r2SCAN+SOC predicts that holes in beta-ZnP2 (space group P21/c) (remark: The undoped crystal's own electrons and holes change the coefficient by 10 μV/K or more up to 10¹⁸ per cm³ at 900 K, and the second set's often at heavier doping and lower temperature too. Those values hang on the gap, and on giving electrons and holes the same relaxation time. r2SCAN usually makes a gap too narrow. HSE06 gives these bands a gap of 1.45 eV) has a Seebeck coefficient at 900 K and a carrier concentration of 1e+18 cm⁻³ of 525 uV/K, a Seebeck coefficient at 900 K and a carrier concentration of 1e+19 cm⁻³ of 442 uV/K, a Seebeck coefficient at 900 K and a carrier concentration of 1e+20 cm⁻³ of 251 uV/K and a Seebeck coefficient at 900 K and a carrier concentration of 1e+21 cm⁻³ of 92 uV/K.
r²SCAN predicts that MoSi2-type Al2Fe has a root-mean-square displacement of Fe along one axis at 0 K of 0.037 Å and a root-mean-square displacement of Al along one axis at 0 K of 0.047 Å.
r²SCAN gives NiHfSi (space group Pnma) a percent change in lattice parameter a per 1% change in volume of 0.35, a percent change in lattice parameter b per 1% change in volume of 0.33 and a % change in c per 1% change in cell volume of 0.31.
r²SCAN predicts that Pt2BaO6 (space group P-31m) has a vibrational contribution to the free energy at 50 K of 64 meV atom⁻¹, a vibrational contribution to the free energy at 100 K of 62 meV atom⁻¹, a vibrational contribution to the free energy at 200 K of 50 meV atom⁻¹, a vibrational contribution to the free energy at 298 K of 31 meV atom⁻¹, a vibrational contribution to the free energy at 600 K of -63 meV atom⁻¹ and a vibrational contribution to the free energy at 1000 K of -244 meV atom⁻¹.